Calculated properties

the Ra₂ZrO₄(001) surface in I4/mmm (13.8 Å slab) was studied in DFT-HSE06, where its calculated smallest valence-to-conduction band gap at the same k-point equals 3.712 eV.
Within DFT-HSE06, the (110) surface of BaScAgS2Se in Cmcm (11.5 Å film) is found to have a calculated smallest valence-to-conduction band gap at the same k-point of 2.549 eV.
the Ba₂CaUO₆(010) surface in P2₁/c (6.1 Å slab) was studied in HSEsol, where its calculated smallest valence-to-conduction band gap at the same k-point equals 3.461 eV.
Within HSE06+D3(BJ), LaCO in C2/m is found to have a calculated smallest valence-to-conduction band gap at the same k-point of 4.379 eV.
Within DFT-HSE06, the ZnAl₂Se₄(101) surface in I-42m (9.7 Å slab) is found to have a calculated smallest valence-to-conduction band gap at the same k-point of 3.104 eV. As measured, bulk ZnAl2Se4 (I-4) has a band gap of 3.68 eV (single crystal, 10 K, direct, from A exciton series limit, E||c, excitonic reflection spectra).
the MgZnS₂(010) surface in Pmc2₁ (6.8 Å slab) was studied in DFT-HSE06, where its calculated smallest valence-to-conduction band gap at the same k-point equals 4.018 eV.
Within rVV10, an ultrathin sheet of SnSSe in C2/c (2 ML) is found to have a calculated smallest valence-to-conduction band gap at the same k-point of 0.942 eV.
The (10-10) surface of GaBiTe2 in R-3m (7.6 Å film) was studied in DFT-HSE06, where its calculated smallest valence-to-conduction band gap at the same k-point equals 0.709 eV.
the BaAu₂Si(110) surface in I4₁/amd (3.8 Å slab) was studied in DFT-r2SCAN, where its calculated smallest valence-to-conduction band gap at the same k-point equals 0.483 eV.
Within DFT-PBEsol, the (100) surface of GaAl4P2As3 in Imm2 (4.0 Å film) is found to have a calculated smallest valence-to-conduction band gap at the same k-point of 1.923 eV.
the Ag₂GaBS₄(100) surface in I-4 (5.5 Å slab) was studied in DFT-HSE06, where its calculated smallest valence-to-conduction band gap at the same k-point equals 2.687 eV.
Within r2SCAN+D3(BJ), the Ba₂YO₃F(100) surface in P4/nmm (4.3 Å slab) is found to have a calculated smallest valence-to-conduction band gap at the same k-point of 3.198 eV.
the ScIn₃GaN₅(11-20) surface in R3m (6.9 Å slab) was studied in rMS-RPBEl, where its calculated smallest valence-to-conduction band gap at the same k-point equals 1.090 eV.
PbO2 in Pnnm was studied in DFT-HSE06 (remark: doubtful: the gap is so narrow that the bands may be crossed or inverted), where its calculated smallest valence-to-conduction band gap at the same k-point equals 0.293 eV.
Within HISS+SOC, the (010) surface of SrV2O6 in C2/m (3.6 Å film) is found to have a calculated smallest valence-to-conduction band gap at the same k-point of 4.597 eV.
MgCdO₂ in Pmmn was studied in rVV10, where its calculated smallest valence-to-conduction band gap at the same k-point equals 1.690 eV.